Calculated properties

## HgGa₄As₄Se (No. 160)
r²SCAN+rVV10 results
electron density of states mass: 0.046 m_e
effective density of conduction states at 300 K: 2.4e+17 per cm³
distance to the next conduction band: 0.53 eV
hole mass: 0.44 m_e
hole density of states mass: 1.1 m_e
effective density of valence states at 300 K: 2.7e+19 per cm³

## Ba₄Au₃Sn (No. 25)
r²SCAN results
states at the Fermi level per eV per atom of its element (Ba 5d): 0.71
states at the Fermi level per eV per atom of its element (Au 5d): 0.043
states at the Fermi level per eV per atom of its element (Sn 5s): 0.017
states at the Fermi level per eV per atom of its element (Sn 5p): 0.96